Computed values

Compound & Case & Theory & Vacuum work function [eV] \\
\hline
L10 NiPd & (201) surface plane & DFT (r2SCAN) & 4.53 \\
CuAl2-type iron digermanide & (312) surface plane & DFT-PBEsol & 4.48 \\